At the HSE06@PBE level, SiGe in Pmma (-1% biaxial strain in the (001) plane) shows a computed smallest valence-to-conduction band gap at the same k-point of 1.197 eV.
According to GW (G0W0@PBE), PbS in F-43m has a computed smallest valence-to-conduction band gap at the same k-point of 1.752 eV. When PbS (rocksalt, Fm-3m) is measured, the smallest direct gap is 0.41 eV (300 K, direct).